Task: estimate the DFT (r2SCAN) result for a Pt<sub>2</sub>CuGa(100) slab [I4/mmm] (7.9 Å film).
Answer: mean distance to the nearest neighbour 2.599 Å, distance between the film's outermost nuclei 6.226 Å and shortest distance between two atoms 2.570 Å